DFT results

formula & symmetry & case & method & shortest nitrogen-tantalum distance [Å] & distance from N to the nearest ideal C lattice site (vacant) [Å] \\
\hline
Ta2AlC & P63/mmc & N trapped at a vacancy of C, N next to 6 Ta & DFT-r2SCAN & 2.18 & 0.00 \\